DFT results

tetragonal InTiCo<sub>2</sub> (No. 123); r2SCAN; net magnetization: 0.00 Bohr magnetons per atom
tetragonal Cr<sub>5</sub>V<sub>4</sub>Nb (No. 123); r2SCAN; net magnetization: 0.00 Bohr magnetons per atom
monoclinic BaCuSe<sub>2</sub>O<sub>6</sub> (No. 15); r2SCAN; net magnetization: 0.00 Bohr magnetons per atom
rhombohedral Co<sub>4</sub>MnVSi<sub>2</sub> (No. 166); r2SCAN; net magnetization: 1.00 Bohr magnetons per atom